{"formula": "Mg2NF", "sg": "P-3m1", "xc": "r²SCAN", "ΔEf [eV atom⁻¹]": -1.83}
{"formula": "TlCd5O7H6F5", "sg": "#6", "xc": "r2SCAN+rVV10", "ΔEf [eV atom⁻¹]": -1.57}
{"formula": "Sc5C3As", "sg": "#63", "xc": "r²SCAN", "ΔEf [eV atom⁻¹]": -0.85}
{"formula": "XeBr2", "sg": "Cmce", "case": "no spin", "xc": "r2SCAN+rVV10", "ΔEf [eV atom⁻¹]": 0.36}
{"formula": "VMn2I6", "sg": "#58", "xc": "r2SCAN+U+rVV10", "ΔEf [eV atom⁻¹]": -0.81}
{"formula": "SnZn2Zr2", "sg": "#189", "xc": "r²SCAN", "ΔEf [eV atom⁻¹]": -0.44}
{"formula": "La3GdRuI5", "sg": "P1", "xc": "r²SCAN", "ΔEf [eV atom⁻¹]": -1.34}
{"formula": "Sn4As2Se", "sg": "#166", "xc": "r2SCAN+rVV10", "ΔEf [eV atom⁻¹]": -0.07}
{"formula": "HfCuAg2", "sg": "P4", "xc": "r²SCAN", "ΔEf [eV atom⁻¹]": -0.02}
{"formula": "ordered Sn0.75Ge0.25Te", "sg": "#8", "xc": "r2SCAN+rVV10", "ΔEf [eV atom⁻¹]": -0.21}
{"formula": "CuTl2LiSiTe4", "sg": "#46", "xc": "r2SCAN+rVV10", "ΔEf [eV atom⁻¹]": -0.36}
{"formula": "Ni8Co", "sg": "#63", "xc": "r²SCAN", "ΔEf [eV atom⁻¹]": 0.04}
{"formula": "Mo5N4", "sg": "R3m", "xc": "r²SCAN", "ΔEf [eV atom⁻¹]": -0.46}
{"formula": "Ga2HfO3", "sg": "P21/c", "xc": "r²SCAN", "ΔEf [eV atom⁻¹]": -2.45}
{"formula": "MoBi2O5", "sg": "#29", "xc": "r2SCAN+rVV10", "ΔEf [eV atom⁻¹]": -1.65}
{"formula": "ordered Ga0.5Al0.5V2O4", "sg": "#119", "xc": "r2SCAN+U", "ΔEf [eV atom⁻¹]": -2.57}